Simulation summary

formula & symmetry & method & mean atomic volume [A^3/atom] \\
\hline
K2CaH2Br2 & P4/mmm, #123 & PBE+D3(BJ) & 28 \\